* GaAlN2 [P3m1], -1.6% biaxial strain in the (11-20) plane: DFT-PBE lattice constant a 3.144 Å, c 10.11 Å, theoretical density 4.724 g/cm^3, average nearest-neighbor distance 1.908 Å, minimum first-shell coordination distance d_min of Ga 1.931 Å, largest Ga–ligand distance in the first coordination shell 1.966 Å
* Li6O2ClBr [P4/mmm]: DFT (LDA) (remark: doubtful) mh* (harmonic average over directions) 1.040 m0